Simulation summary

LAK on r2SCAN geometries predicts that an O atom (of a hydroxyl; neighbours In at 2.22 Å (which has 6 O), In at 2.29 Å (5 O), In at 2.40 Å (6 O); H at 0.972 Å; 0.97 Å from the defect) at interstitial H (charge -1; as a hydroxyl; nearest metals Zn at 2.6 Å, In at 2.6 Å, In at 2.7 Å, In at 2.8 Å and In at 2.8 Å) in non-crystalline In-Zn oxide of metal composition In:Zn = 5:1 (remark: such values missed their lab check; a learned potential made the glass; it may ionize in a larger cell; metals trap two of the electrons, and in HSE06 such forms are almost never as stable as charge +1; includes a lasting rearrangement of the glass) has a ¹⁷O quadrupolar coupling constant C_Q of -6.61 MHz and an EFG tensor asymmetry of 0.15. PBEsol on rescaled r2SCAN geometries gives the Co_Cu–F_Cu defect pair in Cu (copper) [#225] (supercell, N_sites = 108) (remark: not checked against measurements; only an order of magnitude, with no vibrational entropy) an equilibrium log₁₀[c_pair/(c1 c2)] in dilute solution at 100 °C (c1 and c2 for unpaired atoms, all concentrations per host atom) of 0.6 and an equilibrium log₁₀[c_pair/(c1 c2)] in dilute solution at 400 °C (c1 and c2 for unpaired atoms, all concentrations per host atom) of 0.5. rev-vdW-DF2 on r2SCAN+rVV10 geometries gives one triplet O2 molecule in amorphous TiO2 (at one cell's bottleneck, centred 1.75 Å from the nearest atom of the undisturbed glass, closest contact O to O 2.00 Å) (remark: not checked against measurements; a learned potential made the glass; bonds of the glass change; the search can miss sites where the gas takes an electron or reacts; what the saddle joins is unconfirmed; the gas is partly an ion, which semilocal DFT favours; some of the gas's spin passes to the glass; a lower path may be missing; the top is approximate, as no saddle converged) a percolation barrier for permeation through the glass, measured from the free gas of 3.48 eV and an energy barrier for diffusion along the easiest path through the glass (highest point minus lowest-energy site) of 2.50 eV. r2SCAN ΔSCF on r2SCAN+rVV10 geometries gives a surface O atom (bonded to H and Zn, and to Hf of the adsorbate; donating an H bond to O; level with the adsorbate-free surface's top heavy atom) beside reacted Hf(NMe2)4 (turned into C8H25HfN4 (with H from the slab, on O)) on hydroxylated wurtzite ZnO(10-10) bearing terminal OH, bridging OH and H2O at 3.0, 3.0 and 3.0 per nm² respectively (at a coverage of 0.75/nm²) (remark: its lab check passed, but had no case like this; other products may be lower) an O 1s BE (vs. E_vac of the adsorbate-free surface, one-point calibration to experiment) of 535.95 eV, a XPS chemical shift of O 1s from the substrate component of 1.00 eV, an initial-state component of the O 1s binding energy shift with respect to the substrate line of 0.20 eV and a final-state component of the O 1s CLS (referenced to the substrate line) of 0.80 eV. r2SCAN+rVV10 predicts that the band of the symmetric Ru-F stretch of F bonded to two Ru (one mode per cell) at the reacting site after the step WF6 → WF5* + F* on Ru(0001) with a (2×2) O adlayer at quarter-monolayer coverage in hcp hollows (cell covering 1.0 square nanometres) (remark: such values missed their lab check in r2SCAN+rVV10; the product may have lower forms) has a harmonic normal-mode frequency of 417 cm⁻¹. DFT-r2SCAN gives an O atom (bonded to 1 In, 1 Ga and 2 Zn; 3.56 Å from the defect) at an O vacancy (charge +2; the missing O was bonded to 2 In and 2 Zn; nearest metals In at 2.0 Å, In at 2.2 Å, Zn at 2.6 Å, Zn at 2.9 Å and Zn at 3.1 Å) in amorphous In-Ga-Zn oxide (In:Ga:Zn = 3:1:1) (remark: such values missed their lab check; a learned potential made the glass; includes a lasting rearrangement of the glass) a ¹⁷O quadrupolar coupling constant C_Q of 2.87 MHz and an EFG tensor asymmetry of 0.26. transition-state theory on r2SCAN+rVV10 with PBEsol's prefactor gives P_1 on W(211) (remark: this method missed its lab check on barriers; the program warned about an electronic state; the slab's magnetism may be an artefact) an adatom hop rate per path along the easy diffusion direction at 25 °C of 65 s⁻¹, an adatom hop rate per path along the easy diffusion direction at 100 °C of 10000 s⁻¹, an adatom hop rate per path along the easy diffusion direction at 250 °C of 3.4e+06 s⁻¹ and an adatom hop rate per path along the easy diffusion direction at 400 °C of 8.6e+07 s⁻¹. DD-PBE0 on HSE06 geometries gives P on Si's site next to Y on Zr's site in ZrSiO4 [I41/amd] (charge +1, spin 1/2, about Cs symmetry, nucleus: Si with 4 O at 1.59 to 1.69 Å, 1.69 Å from the atom with the most spin) (remark: the isotropic part lacks core polarization) an isotropic hyperfine interaction with the ²⁹Si nucleus of 28.0 MHz and an anisotropic part b of the silicon-29 hyperfine interaction (where A∥ = a + 2b) of 1.06 MHz. DFT-PBEsol gives tantalum substituted for titanium at the (131) twin boundary in C54-structured TiSi2 (one solute per 0.73 nm² of boundary, lattice parameters ordered a < b < c) (remark: not checked against measurements) an E_seg at the most stable segregation site, relative to a substitutional site in bulk TiSi2 (negative if bound) of 0.07 eV. DFT-HSE06 gives the vacancy-Ge pair (V_Si–Ge_Si) in low quartz (silicon dioxide) (most favourable atomic arrangement for each defect charge) (remark: depends on the cell's size; not checked against measurements) a change in defect formation energy at -1.5% volumetric strain under hydrostatic deformation, charge state 0 of -26 meV, a change in defect formation energy at +1.5% volumetric strain under hydrostatic deformation, charge state 0 of 31 meV, an E_form(ε_biax = -2%) − E_form(ε_biax = 0), (001) plane, q = 0 of 153 meV, a formation energy at -1% strain under [100] uniaxial stress relative to the unstrained crystal, charge state 0, energetically most favourable orientation of -48 meV and a formation energy at +1% strain under [100] uniaxial stress relative to the unstrained crystal, charge state 0, energetically most favourable orientation of -119 meV. DFT-r2SCAN gives a Pd-for-Zr substitution in m-zirconium oxide (overall spin moment 1 μB when the defect charge is -1, 0 μB when it is -2, metastable arrangement when it is -2) (remark: a lower electronic state was found; such barriers missed their lab check, and real ones can be far lower) an Eb,n (classical, CC diagram, q = -1 before capture) of 0.11 eV and a Marcus activation energy for electron capture by the defect in charge state -1 of 0.08 eV. LAK on r2SCAN geometries gives a Ga atom (bonded to 5 O; 3.96 Å from the defect) at interstitial H (charge -1; as a hydroxyl; nearest metals Ga at 2.3 Å, Ga at 2.3 Å, Ga at 2.4 Å, Ga at 2.5 Å and Ga at 2.9 Å) in amorphous Ga2O3 (remark: such values missed their lab check; a learned potential made the glass; metals trap two of the electrons; includes a lasting rearrangement of the glass) a C_Q (e²qQ/h) of ⁷¹Ga of -23.4 MHz. harmonic transition-state theory on optB88-vdW//rev-vdW-DF2 predicts that *MoBr4 → *MoBr3 + *Br on CO*-precovered Mo(110), 10.7 CO* nm⁻² (1.12 nm² of surface per periodic cell) (remark: the same calculation in rev-vdW-DF2 missed its lab check on clean surfaces' barriers; any barrier to entering the layer is left out; may be too fast, as any rise to the separated fragments isn't counted) has a decadic logarithm of the reactive sticking coefficient at 300 °C in the absence of blocking by the layer of 0.0. r2SCAN+rVV10//rev-vdW-DF2 predicts that SiH on Ir(100) (remark: the same calculation in rev-vdW-DF2 missed its lab check) has an E_f (vs. SiH4(g), H2(g)) of -3.31 eV. r2SCAN on HSE06 geometries predicts that the Ti-Al pair (Ti_Hf–Al_Hf) in HfO2 (hafnium dioxide) [#29] (charge 0, spin 1/2, about C1 symmetry, nucleus: Hf with 7 O at 2.05 to 2.29 Å, 3.57 Å from the atom with the most spin) (remark: a lower, rearranged state exists; the electron may be partly the host's own) has an atomic spin population (Voronoi partitioning) of 0.000 electrons. ωB97M-V//r2SCAN+rVV10 predicts that the reaction Ga(HCOO)2* + F* → Ga vacancy + GaF(HCOO)2(g) at a top Ga atom (originally bonded to 6 F) on GaF3(01-12) at its sixfold site (2.01 nm² cell) (remark: not checked against measurements; a state may be metastable) has a ΔE_des of the etch product of 5.43 eV.